DFT results

r2SCAN linear response predicts that barium monoferrite (BaFe2S4) in No. 87 (transition: Néel) has a mean-field Néel temperature T_N from linear-response theory of 2170 K, a paramagnetic Curie temperature θp from linear-response theory of -2499 K, a magnon bandwidth from linear-response theory of 262 meV and a spin-wave velocity vsw from linear-response theory of 111.1 km/s.